{"compound": "InGa2Al2N5", "space_group": "Imm2", "system": "neutral interstitial O atom, 30 atoms per supercell, pure elements as reference", "method": "HSE06", "formation energy [eV]": 1.31}
{"compound": "In4Al2P3SbAs2", "space_group": "R3", "method": "PBEsol+D3(BJ)", "remark": "doubtful: it includes the strain energy of another functional's geometry", "ΔHf [eV/atom]": -0.15}
{"compound": "vacancy-ordered double perovskite Cs2TeBr6", "space_group": "Fm-3m", "system": "neutral vacancy on the Cs sublattice, 36-atom simulation cell", "method": "PBEsol", "net spin magnetic moment per cell [Bohr magnetons]": 0.968}
{"compound": "Cs3ReO4", "space_group": "I-42m", "method": "PBEsol", "mean atomic volume [Å^3/atom]": 23.2}